Computed values

Formula, Method, Remark, Result
cubic Pd16S7(110) on top of hexagonal Hf(10-11), r2SCAN+rVV10, -, interfacial work of separation 4.73 J m-2; shortest nearest-neighbor distance across the interface 2.49 Å; contact potential difference Φ(Pd16S7) − Φ(Hf) 0.98 eV
hexagonal AlN(10-10) on top of trigonal Ce2N2Se(01-11), r2SCAN+rVV10, -, interfacial work of separation 1.21 J m-2; shortest nearest-neighbor distance across the interface 1.53 Å; dipole potential step across the interface -0.34 eV
In(101) on TaN-ended TaN(0001) (ε-TaN structure), r2SCAN+rVV10, -, interfacial work of separation 1.34 J m-2; work of adhesion (limited to the metal's work of cohesion) 1.03 J m-2; contact angle (CA) 0 degrees; separation between the metal and substrate slabs 2.27 Å
bilayer CdCl2, r2SCAN+rVV10, -, work of adhesion 0.184 J m-2; tangential stiffness 11.9 GPa/nm; van der Waals gap (nucleus to nucleus) 2.970 Å
TiN(001) on Al2O3(11−20) (corundum structure), r2SCAN+rVV10, this method failed a lab check: a work of adhesion's change between two substrates, interfacial work of separation 0.93 J m-2; work of adhesion (limited to the metal's work of cohesion) 0.93 J m-2; contact angle (CA) 118 degrees
C2/c Nb2O5(100) on P-3m1 SrMg2Sb2(0001), r2SCAN+rVV10, -, interfacial work of separation 0.78 J m-2; shortest nearest-neighbor distance across the interface 2.02 Å; dipole potential step across the interface 0.81 eV
cubic ZrW2(110) on top of SiC(110) (F-43m), r2SCAN+rVV10, this method failed a lab check: work of separation, interfacial work of separation 4.57 J m-2
orthorhombic Cu3Sn(100) on top of hexagonal Nb2GaC(0001), r2SCAN+rVV10, -, interfacial work of separation 3.81 J m-2; shortest nearest-neighbor distance across the interface 2.59 Å; contact potential difference Φ(Cu3Sn) − Φ(Nb2GaC) -0.03 eV